1. YHgBr3 in P-3, trigonal, gap: HSE06, wavelength: 589, thickness: 500: an independent-particle absorption spectrum (r²SCAN+rVV10, shifted to HSE06's gap) calculated absorption onset relative to the band gap 0.54 eV, polarization anisotropy of the absorption onset 0.40 eV, optical absorption coefficient α at 589 nm 0.77 per μm, photovoltaic efficiency limit for an absorber thickness of 500 nm 17.5 %, real part of the complex refractive index at 589 nm 2.52, optical birefringence at 589 nm 0.602
2. lithium aluminum disulfide (LiAlS2) in Pmc2_1, orthorhombic, gap: HSE06, wavelength: 589, thickness: 500: an independent-particle absorption spectrum (r²SCAN+rVV10, shifted to HSE06's gap) calculated absorption onset relative to the band gap 0.45 eV, polarization anisotropy of the absorption onset 0.53 eV, optical absorption coefficient α at 589 nm 0.00 per μm, photovoltaic efficiency limit for an absorber thickness of 500 nm 0.0 %, real part of the complex refractive index at 589 nm 2.09, optical birefringence at 589 nm 0.027
3. wurtzite cadmium selenide, gap: G0W0, wavelength: 589, thickness: 500: an independent-particle absorption spectrum (r²SCAN+rVV10, shifted to G0W0's gap) calculated absorption onset relative to the band gap 0.03 eV, real part of the complex refractive index at 589 nm 2.68, optical birefringence at 589 nm 0.033 [experiment: refractive index 2.45, size of the birefringence 0.0195 (single crystal, at 2600 nm)]
4. Cs2ScAlS4 in C2/c, monoclinic, gap: HSE06, wavelength: 589, thickness: 500: an independent-particle absorption spectrum (r²SCAN, shifted to HSE06's gap) calculated absorption onset relative to the band gap 0.14 eV, real part of the complex refractive index at 589 nm 2.03, optical birefringence at 589 nm 0.024
5. cubic CsFeO2, gap: HSE06, wavelength: 589, thickness: 500: an independent-particle absorption spectrum (r²SCAN+U, shifted to HSE06's gap) calculated absorption onset relative to the band gap 0.09 eV, polarization anisotropy of the absorption onset 0.00 eV, optical absorption coefficient α at 589 nm 0.00 per μm, photovoltaic efficiency limit for an absorber thickness of 500 nm 0.0 %, V-number 24.2
6. YTeI in Pmmn, orthorhombic, gap: HSE06, wavelength: 589, thickness: 500: an independent-particle absorption spectrum (r²SCAN, shifted to HSE06's gap) calculated absorption onset relative to the band gap 0.79 eV, polarization anisotropy of the absorption onset 0.34 eV, optical absorption coefficient α at 589 nm 0.00 per μm, photovoltaic efficiency limit for an absorber thickness of 500 nm 6.0 %
7. zircon-type lanthanum phosphate, gap: HSE06, wavelength: 257, thickness: 500: an independent-particle absorption spectrum (r²SCAN, shifted to HSE06's gap) calculated absorption onset relative to the band gap 0.10 eV, real part of the complex refractive index at 257 nm 1.81, optical birefringence at 257 nm 0.090 [experiment: LaPO4 (monazite, P21/c): refractive index 1.84 (at 589 nm, greatest principal value)]
8. Ni7O8 in Fm-3m, cubic, gap: HSE06, wavelength: 589, thickness: 500: an independent-particle absorption spectrum (r²SCAN+U, shifted to HSE06's gap) calculated absorption onset relative to the band gap 0.36 eV, polarization anisotropy of the absorption onset 0.00 eV, optical absorption coefficient α at 589 nm 0.00 per μm, photovoltaic efficiency limit for an absorber thickness of 500 nm 5.3 %, real part of the complex refractive index at 589 nm 2.51, optical birefringence at 589 nm 0.001
9. RbAu2Br6Cl in Cc, gap: HSE06, wavelength: 589, thickness: 500: an independent-particle absorption spectrum (r²SCAN+rVV10, shifted to HSE06's gap) calculated absorption onset relative to the band gap 0.10 eV, polarization anisotropy of the absorption onset 0.06 eV, optical absorption coefficient α at 589 nm 9.02 per μm, photovoltaic efficiency limit for an absorber thickness of 500 nm 26.5 %, real part of the complex refractive index at 589 nm 3.03, optical birefringence at 589 nm 1.060
10. Rb2Ac2SeS3 in Pm, monoclinic, gap: G0W0, wavelength: 589, thickness: 500: an independent-particle absorption spectrum (r²SCAN+rVV10, shifted to G0W0's gap) calculated absorption onset relative to the band gap 0.14 eV, polarization anisotropy of the absorption onset 0.12 eV, optical absorption coefficient α at 589 nm 0.00 per μm, photovoltaic efficiency limit for an absorber thickness of 500 nm 0.0 %, real part of the complex refractive index at 589 nm 2.07, optical birefringence at 589 nm 0.090
11. NiSe6I2 in P-1, triclinic, gap: HSE06, wavelength: 589, thickness: 500: an independent-particle absorption spectrum (r²SCAN+rVV10, shifted to HSE06's gap) calculated absorption onset relative to the band gap 0.04 eV, polarization anisotropy of the absorption onset 0.17 eV, optical absorption coefficient α at 589 nm 6.80 per μm, photovoltaic efficiency limit for an absorber thickness of 500 nm 31.0 %, real part of the complex refractive index at 589 nm 3.31, optical birefringence at 589 nm 0.423
12. LuAP (LuAlO3) in Pnma, orthorhombic, gap: G0W0, wavelength: 589, thickness: 500: an independent-particle absorption spectrum (r²SCAN, shifted to G0W0's gap) calculated absorption onset relative to the band gap 0.04 eV, real part of the complex refractive index at 589 nm 1.89, optical birefringence at 589 nm 0.029 [experiment: refractive index 1.94 (298 K, Ce-activated)]
13. NaLaW2O8 in I-4, gap: HSE06, wavelength: 589, thickness: 500: an independent-particle absorption spectrum (r²SCAN, shifted to HSE06's gap) calculated absorption onset relative to the band gap 0.11 eV, polarization anisotropy of the absorption onset 0.09 eV, optical absorption coefficient α at 589 nm 0.00 per μm, photovoltaic efficiency limit for an absorber thickness of 500 nm 0.0 %, real part of the complex refractive index at 589 nm 2.01, optical birefringence at 589 nm 0.038 [experiment: NaLaW2O8 (I41/a): refractive index 1.95 (single crystal, approximate, 1% Nd-doped laser crystal)]
14. Li5Cr3O8 in P1, gap: HSE06, wavelength: 589, thickness: 500: an independent-particle absorption spectrum (r²SCAN+U, shifted to HSE06's gap) calculated absorption onset relative to the band gap 0.00 eV, polarization anisotropy of the absorption onset 0.00 eV, optical absorption coefficient α at 589 nm 24.23 per μm, photovoltaic efficiency limit for an absorber thickness of 500 nm 26.5 %, real part of the complex refractive index at 589 nm 2.52, optical birefringence at 589 nm 0.546
15. CuPt-ordered Ga2AsP in R3m, rhombohedral, gap: HSE06, wavelength: 589, thickness: 500: an independent-particle absorption spectrum (r²SCAN+rVV10, shifted to HSE06's gap) calculated absorption onset relative to the band gap 0.25 eV, real part of the complex refractive index at 589 nm 3.52, optical birefringence at 589 nm 0.011
16. Cs3NaPd2H4 in Cmcm, orthorhombic, gap: HSE06, wavelength: 589, thickness: 500: an independent-particle absorption spectrum (r²SCAN, shifted to HSE06's gap) calculated absorption onset relative to the band gap 0.19 eV, polarization anisotropy of the absorption onset 0.90 eV, optical absorption coefficient α at 589 nm 12.84 per μm, photovoltaic efficiency limit for an absorber thickness of 500 nm 27.0 %, real part of the complex refractive index at 589 nm 2.56, optical birefringence at 589 nm 0.886